r2SCAN+U predicts that PbNi2GeO6 (R3, no. 146) has a hole effective mass in the ab plane of 6.6 mₑ and a hole effective mass along the c axis of 11 mₑ.

r2SCAN+rVV10 shifted to the HSE06 gap gives Sr2MnTe3 (Pnma, no. 62) a refractive index na at 589 nm of 2.78, a RI at 589 nm (along b) of 2.77 and a RI at 589 nm (along c) of 2.79.

r2SCAN+rVV10 predicts that Ba5SnTe6 (C2/m) has a distance to the convex hull of 37 meV atom⁻¹, a cohesive energy Ec of 4.24 eV atom⁻¹, a density ρ of 5.26 g/cm3 and a heat of formation with spin-orbit effects included of -1.764 eV atom⁻¹.

r2SCAN predicts that Nb6PtAl (Pm-3, no. 200) has a net magnetization of 0.10 Bohr magnetons per atom.

r2SCAN gives La2NiPt3Sb4 (P-4m2, no. 115) a size of the Ni NMR quadrupolar coupling CQ of 2.67 MHz and a highest-frequency Ni NQR line of 1.34 MHz.

r2SCAN gives Ba2AuZn5 (Cmcm, no. 63) a heat of formation of -0.31 eV atom⁻¹.

r2SCAN gives Zr2Co2Ge2C (C2/m, no. 12) a magnetic moment on the zirconium atom of 0.07 μB and a magnetic moment on the cobalt atom of 0.88 μB.

r2SCAN predicts that Ba7Nb(BO3)6 (R-3) has a net magnetization of 0.03 Bohr magnetons per atom.

r2SCAN gives Ta3VMn4 (P4/mmm, no. 123) a volume dependence of the magnetic moment, ∂ln m/∂ln V of 3.36 and a bulk modulus (K) of 161 GPa.

HSE06 predicts that AgV2(P2O7)2 (P-1) has a calculated direct gap Eg^dir of 1.59 eV.

r2SCAN gives Pd13Tl9 (P-3m1, no. 164) a reflectance at a wavelength of 450 nm of 52 %, a reflectance at a wavelength of 550 nm of 58 %, a reflectance at a wavelength of 633 nm of 62 % and a reflectance at a wavelength of 650 nm of 63 %.

r2SCAN+U gives AlCrGeO6 (P42nm, no. 102) a heat of formation of -2.21 eV atom⁻¹.

r2SCAN gives Cu3Ag4 (I4/mmm, no. 139) a mean atomic volume of 14.8 Å³/atom.

r2SCAN + SOC gives Cs2Rb2TeSe (P4mm) an Eg (r2SCAN+SOC) of 2.11 eV.

r2SCAN gives Sc3PdAu2 (P4/mmm, no. 123) a reflectance at a wavelength of 450 nm of 23 %, a reflectance at a wavelength of 550 nm of 32 %, a reflectance at a wavelength of 633 nm of 54 % and a reflectance at a wavelength of 650 nm of 57 %.

r2SCAN predicts that La2MnO2Se2 (Cmc21, no. 36) has an O 2p PDOS per atom integrated over occupied states of 4.7, a mean energy of the filled oxygen 2p states measured from the valence band edge of -3.45 eV, a Se 4p PDOS per atom integrated over occupied states of 4.8 and a mean energy of the filled selenium 4p states measured from the valence band edge of -2.13 eV.